Q: What does r²SCAN+rVV10 give for a (10-17) slab of SbSiSe3 in R-3 (Se termination above Se (out of SiSe), Si (out of SiSe), SbSe and Se)?
A: The outer atoms move out from slab middle (Se) is 0.00 Å.

Q: What does HSE06 hybrid DFT give for O vacancy in strontianite (SrCO3) in Pnma (site 8d at 0.09 0.03 0.82)?
A: The transition level above valence band (-1/-2) is 5.91 eV and the transition level below conduction band (-1/-2) is 0.53 eV.